{"formula": "MoPt4", "sg": "I4/m, tetragonal", "xc": "HSE06", "mean density of states in a window of roughly ±0.2 eV centred on E_F [states/eV per atom]": 0.649, "isotropic shear modulus μ (Hill approximation) [GPa]": 116.6, "Young's modulus E in the Hill approximation [GPa]": 309.1, "C11 [GPa]": 432.8, "C12 [GPa]": 211.6, "C13 [GPa]": 235.7}
{"formula": "MnCoSe2", "sg": "P-4m2, tetragonal", "xc": "optB86b-vdW", "remark": "doubtful", "mean density of states in a window of roughly ±0.2 eV centred on E_F [states/eV per atom]": 0.938, "average Fermi velocity [10⁵ m/s]": 1.750, "spin polarization around the Fermi energy [%]": -35.40, "largest on-site spin moment [μB]": 2.124}
{"formula": "Zr3CN2", "sg": "Cm", "case": "on the lattice of Nb3CN2", "xc": "PBEsol", "mean density of states in a window of roughly ±0.2 eV centred on E_F [states/eV per atom]": 0.483, "polarization-averaged intraband plasma energy [eV]": 4.006, "ρ_0λ averaged over transport directions [10⁻¹⁶ Ω m²]": 12.21}
{"formula": "L12-ordered CoPt3", "xc": "LDA", "mean density of states in a window of roughly ±0.2 eV centred on E_F [states/eV per atom]": 1.464, "average Fermi velocity [10⁵ m/s]": 3.038, "spin polarization around the Fermi energy [%]": -40.99, "largest on-site spin moment [μB]": 1.989, "lab value": "ordered moment 1.64 μB (Cu3Au type, for Co, atomically ordered)"}
{"formula": "Co2HfSi2", "sg": "I4/mmm, tetragonal", "case": "+3.6% shear strain between [100] and [001]", "xc": "HISS", "mean density of states in a window of roughly ±0.2 eV centred on E_F [states/eV per atom]": 0.258, "strain energy [meV per atom]": 7.706, "τ [GPa]": 5.363}
{"formula": "MgRhAl", "sg": "P-62m", "xc": "r2SCAN", "mean density of states in a window of roughly ±0.2 eV centred on E_F [states/eV per atom]": 0.351}
{"formula": "CaMgZn2Al", "sg": "I-4m2, tetragonal", "xc": "r2SCAN", "mean density of states in a window of roughly ±0.2 eV centred on E_F [states/eV per atom]": 0.462}
{"formula": "ordered NbW0.25Mo0.75", "sg": "P4/mmm, tetragonal", "xc": "r2SCAN+SOC", "mean density of states in a window of roughly ±0.2 eV centred on E_F [states/eV per atom]": 0.619}
{"formula": "TaHfSi2P2", "sg": "P4mm, tetragonal", "xc": "HSE06", "mean density of states in a window of roughly ±0.2 eV centred on E_F [states/eV per atom]": 0.167}
{"formula": "AgCd", "sg": "P4/mmm, tetragonal", "xc": "r2SCAN", "mean density of states in a window of roughly ±0.2 eV centred on E_F [states/eV per atom]": 0.251, "average Fermi velocity [10⁵ m/s]": 15.57, "polarization-averaged intraband plasma energy [eV]": 9.257, "unscreened plasma energy in the basal plane [eV]": 9.239, "ω_p ∥ c [eV]": 9.295, "ρ_0λ averaged over transport directions [10⁻¹⁶ Ω m²]": 8.928}
{"formula": "MgScPtZn", "sg": "F-43m", "xc": "r2SCAN+rVV10", "mean density of states in a window of roughly ±0.2 eV centred on E_F [states/eV per atom]": 0.484, "average Fermi velocity [10⁵ m/s]": 6.608}
{"formula": "Nb3Se2Te4", "sg": "P3m1", "case": "at 2 GPa", "xc": "r2SCAN+rVV10+SOC", "mean density of states in a window of roughly ±0.2 eV centred on E_F [states/eV per atom]": 0.962}
{"formula": "Ti3InZn2", "sg": "P4/mmm, tetragonal", "xc": "PBEsol", "mean density of states in a window of roughly ±0.2 eV centred on E_F [states/eV per atom]": 1.039, "isotropic shear modulus μ (Hill approximation) [GPa]": 55.05, "Young's modulus E in the Hill approximation [GPa]": 142.9, "C11 [GPa]": 158.0, "C12 [GPa]": 96.89, "C13 [GPa]": 96.42}
{"formula": "CaAgZn2Al", "sg": "Imm2", "xc": "HSE06", "mean density of states in a window of roughly ±0.2 eV centred on E_F [states/eV per atom]": 0.425}
{"formula": "Ti4GaPb", "sg": "P-6m2, hexagonal", "xc": "HSE03", "remark": "doubtful: the k-mesh, or the interpolation on it, may be too coarse", "mean density of states in a window of roughly ±0.2 eV centred on E_F [states/eV per atom]": 0.693}
{"formula": "HfV3P2", "sg": "I4mm, tetragonal", "xc": "LDA", "mean density of states in a window of roughly ±0.2 eV centred on E_F [states/eV per atom]": 0.824}
{"formula": "Sc2HfWO", "sg": "P4/mmm, tetragonal", "xc": "LAK", "mean density of states in a window of roughly ±0.2 eV centred on E_F [states/eV per atom]": 0.458}
{"formula": "SrMgAg2In2", "sg": "P-3m1, trigonal", "xc": "WC", "mean density of states in a window of roughly ±0.2 eV centred on E_F [states/eV per atom]": 0.427}
{"formula": "CaPd2Sb", "sg": "R-3m, rhombohedral", "xc": "HSE06", "mean density of states in a window of roughly ±0.2 eV centred on E_F [states/eV per atom]": 0.390, "average Fermi velocity [10⁵ m/s]": 6.849}
{"formula": "Y3Ir2CuAl3", "sg": "P-62m, hexagonal", "xc": "HISS", "mean density of states in a window of roughly ±0.2 eV centred on E_F [states/eV per atom]": 0.413}
{"formula": "Sc3Ti3In2", "sg": "Amm2, orthorhombic", "xc": "HSE06", "mean density of states in a window of roughly ±0.2 eV centred on E_F [states/eV per atom]": 0.331, "spin polarization around the Fermi energy [%]": 56.24, "largest on-site spin moment [μB]": 1.653}
{"formula": "ScAg", "sg": "Cmcm, orthorhombic", "xc": "optB88-vdW", "mean density of states in a window of roughly ±0.2 eV centred on E_F [states/eV per atom]": 0.924, "average Fermi velocity [10⁵ m/s]": 2.341}
{"formula": "V2W3", "sg": "R-3m, rhombohedral", "xc": "LDA+SOC", "mean density of states in a window of roughly ±0.2 eV centred on E_F [states/eV per atom]": 0.565}
{"formula": "Zr2TiSn", "sg": "P4/mmm, tetragonal", "xc": "r2SCAN+D3(BJ)-ATM", "mean density of states in a window of roughly ±0.2 eV centred on E_F [states/eV per atom]": 1.057, "average Fermi velocity [10⁵ m/s]": 2.749}
{"formula": "Ga2Al2N3Sb", "sg": "Cmm2, orthorhombic", "xc": "optB86b-vdW", "mean density of states in a window of roughly ±0.2 eV centred on E_F [states/eV per atom]": 0.325}
{"formula": "Ti5W", "sg": "P-1, triclinic", "xc": "OFR2", "mean density of states in a window of roughly ±0.2 eV centred on E_F [states/eV per atom]": 1.269}
{"formula": "TaNbSiC3", "sg": "P3m1, trigonal", "xc": "PBEsol+SOC", "mean density of states in a window of roughly ±0.2 eV centred on E_F [states/eV per atom]": 0.491}
{"formula": "RhIrNi2Al4", "sg": "Pmm2, orthorhombic", "xc": "HSEsol", "mean density of states in a window of roughly ±0.2 eV centred on E_F [states/eV per atom]": 0.289}
{"formula": "TaW3Mo4", "sg": "Pmmm, orthorhombic", "case": "+1.5% biaxial strain in the (100) plane, other dimensions held", "xc": "AM05", "mean density of states in a window of roughly ±0.2 eV centred on E_F [states/eV per atom]": 0.542}
{"formula": "Rh2CuGa", "sg": "Fm-3m", "case": "on the lattice of Rh2CuSn", "xc": "PBEsol", "mean density of states in a window of roughly ±0.2 eV centred on E_F [states/eV per atom]": 1.143, "average Fermi velocity [10⁵ m/s]": 3.100, "polarization-averaged intraband plasma energy [eV]": 5.504, "ρ_0λ averaged over transport directions [10⁻¹⁶ Ω m²]": 7.830}
{"formula": "full-Heusler FeCo2Ge", "case": "+1.6% uniaxial strain along [111], other dimensions held", "xc": "PBEsol", "mean density of states in a window of roughly ±0.2 eV centred on E_F [states/eV per atom]": 1.149, "average Fermi velocity [10⁵ m/s]": 2.117, "spin polarization around the Fermi energy [%]": -66.96, "largest on-site spin moment [μB]": 2.822, "strain energy [meV per atom]": 3.039, "axial stress under uniaxial loading (tensile positive) [GPa]": 5.540}
{"formula": "CaInAl", "sg": "P-62m, hexagonal", "xc": "TM", "remark": "doubtful", "mean density of states in a window of roughly ±0.2 eV centred on E_F [states/eV per atom]": 0.401}